First-principles data

Within SevenNet-l3i5 (machine-learned potential), N substituting for O in stishovite (SiO2) [P42/mnm] (1 in 16) is found to have a substitution energy of 4.97 eV.
Within PBE0@PBE, the (11-20) facet of MgZnSSe [P3m1] (8.1 Å thick layer) is found to have a computed lowest direct bandgap of 4.303 eV.
Within LDA, the (010) facet of Cd3HgTe4 [Cm] (4.6 Å thick layer) is found to have a computed Eg of 2.21 eV. Experiment gives Cd0.75Hg0.25Te (alloy, F-43m) an optical gap of 1.03 eV (film, electrodeposited, annealed at 300 C, optical absorption).
A neutral vacancy on the Sc sublattice in ScAlN2 [R3m] (28-atom supercell) was studied in r2SCAN, where its net spin magnetisation per cell equals 3 μB and its maximum spin magnetic moment on a single atom equals 0.559 μB.